First-principles data

When Ag₂PdCoF₆ (space group #2) is calculated with EV93 (remark: doubtful: the gap is so narrow that the bands may be inverted), the hole mass (harmonic mean over directions) is 7.990 m_e. We ran HSE06 on YSi2 (space group P6/mmm) and found that its density of states within about 0.4 eV of the Fermi level is 0.451 states/eV per atom. We ran PET-OMat-S (machine-learned potential) on Co₄IrPtCu₄Al₆ (space group #42) and found that its volume is 12.5 Å³ per atom. We ran r2SCAN+SOC on the (010) surface plane of wurtzite-stannite Ag₂ZnGeS₄ (13.9 Å thick film) (remark: doubtful: it includes the strain energy of another functional's geometry) and found that its surface energy is 0.24 J/m². We ran rev-vdW-DF2 on W substituting for As in Ge2As2Te5 (space group P-3m1) (1 in 8) and found that its substitution energy is 1.45 eV. We ran r2SCAN+D3(BJ) on the (001) surface plane of ordered Mg₀.₂Cd₀.₈O (space group #87) (9.2 Å thick film) and found that its electron affinity is 4.17 eV. We ran r2SCAN on Zr₄CoPt (space group #124) and found that its formation energy is -0.51 eV per atom. When a two-dimensional structure of AlB₃N₂P₂ (space group #8) (1-layer-thick film) is calculated with rev-vdW-DF2 (remark: doubtful), the ionization potential is 5.56 eV. We ran HSE06 on a Ru substitutional on Bi (site 2 of 2) in SrBi₂O₄ (space group #12) (sublattice concentration 1/8) and found that its theoretical widest gap near the Fermi level is 2.276 eV, its theoretical gap between filled and empty levels is 2.276 eV, its net spin moment of the cell is 1 μB and its largest spin moment on one atom is 0.790 μB. When LaPd₃RhHg (space group #160) is calculated with LDA (VWN), the density of states within about 0.4 eV of the Fermi level is 0.799 states/eV per atom. When a neutral Cd-site vacancy in ordered Mg₀.₅Cd₀.₅Se₀.₅Te₀.₅ (space group #9) (supercell size: 32 atoms, reference: pure elements) is calculated with PET-OMat-S (machine-learned potential), the formation energy is 2.71 eV. When the (001) surface plane of Ta₆Mo (space group #139) (11.5 Å thick film) is calculated with WC (remark: doubtful: it includes the strain energy of another functional's geometry), the surface energy is 3.05 J/m². We ran r2SCAN+D3(BJ) on As₂Te₂S (space group #12) (remark: doubtful: the gap is so narrow that the bands may be inverted) and found that its mean electron effective mass is 0.21 electron masses. When ordered In₀.₂₅Al₀.₂₅Ga₀.₅P₀.₇₅Sb₀.₂₅ (space group #6) is calculated with r2SCAN, the density is 4.334 g/cm³, the mean distance to the nearest neighbour is 2.426 Å, the lattice constant a is 7.029 Å, the lattice constant b is 4.061 Å, the lattice constant c is 13.52 Å and the β of the conventional cell is 100.0 °. When ordered Mg₀.₄Zn₀.₆Se₀.₄Te₀.₆ (space group #160) is calculated with r2SCAN+D3(BJ)-ATM, the mean electron effective mass is 0.16 electron masses. When the (112̄0) surface plane of MgPbSSe (space group #187) (10.0 Å thick film) is calculated with HSE06, the mean distance to the nearest neighbour is 2.654 Å, the distance between the film's outermost nuclei is 8.457 Å and the shortest distance between two atoms is 2.489 Å.